Computed values

HfNi<sub>3</sub> [No. 59] was studied in GGA-PBEsol, where its volume equals 12.6 Å³ per atom.

CoNiCu<sub>3</sub> [No. 160] was studied in r²SCAN, where its volume equals 11.1 Å³ per atom.

BaSr2Ag3O6 [C2/m] was studied in r²SCAN, where its volume equals 15.5 Å³ per atom.

TaTi<sub>2</sub>Mo<sub>5</sub> [No. 69] was studied in HSE, where its volume equals 15.7 Å³ per atom.

Within GGA-PBEsol, In3P2Sb [Cmc21] is found to have a volume of 28.2 Å³ per atom.

Within PET-MAD-S 1.6 (machine-learned potential), BeZn<sub>3</sub>Te<sub>4</sub> [No. 215] is found to have a volume of 27.0 Å³ per atom.

Within r²SCAN, Ta<sub>12</sub>IrRh<sub>3</sub> [No. 202] is found to have a volume of 17.0 Å³ per atom.

Ag<sub>3</sub>Au<sub>5</sub>Sn<sub>8</sub> [No. 12] was studied in GGA-PBEsol, where its volume equals 22.5 Å³ per atom.